Simulation summary

- cubic PbF2, conduction electrons: r2SCAN with spin–orbit coupling thermopower S with 1e+18 carriers/cm³ at 900 K -741 uV/K, thermopower S with 1e+19 carriers/cm³ at 900 K -542 uV/K, thermopower S with 1e+20 carriers/cm³ at 900 K -345 uV/K, thermopower S with 1e+21 carriers/cm³ at 900 K -161 uV/K
- SrIn (space group Fdd2), conduction electrons: HSE06 with spin–orbit coupling thermopower S with 1e+18 carriers/cm³ at 900 K -71 uV/K, thermopower S with 1e+19 carriers/cm³ at 900 K -72 uV/K, thermopower S with 1e+20 carriers/cm³ at 900 K -82 uV/K, thermopower S with 1e+21 carriers/cm³ at 900 K -84 uV/K
- TiSi2O6 (space group C2/c), holes: r2SCAN with spin–orbit coupling thermopower S with 1e+18 carriers/cm³ at 900 K 798 uV/K, thermopower S with 1e+19 carriers/cm³ at 900 K 600 uV/K, thermopower S with 1e+20 carriers/cm³ at 900 K 402 uV/K, thermopower S with 1e+21 carriers/cm³ at 900 K 208 uV/K
- P2Te2O9 (space group Cc), conduction electrons: r2SCAN with spin–orbit coupling (remark: The electrons are so heavy that they may hop rather than move in bands, which the calculation assumes) thermopower S with 1e+18 carriers/cm³ at 900 K -784 uV/K, thermopower S with 1e+19 carriers/cm³ at 900 K -585 uV/K, thermopower S with 1e+20 carriers/cm³ at 900 K -387 uV/K, thermopower S with 1e+21 carriers/cm³ at 900 K -185 uV/K